A neutral Y vacancy (VY) in Y₃Ag₃Ga₈ [Immm, No. 71] (Wyckoff position 4i (0, 0, 0.3), Y-rich limit) was studied in DFT (r2SCAN), where its defect formation energy equals 2.5 eV. Within r2SCAN+U, a disordered solid solution of GdTiₓGa₁₋ₓO₃ (x = 0.5) [Pnma, No. 62] is found to have a cell volume per atom of 12 Å3/atom.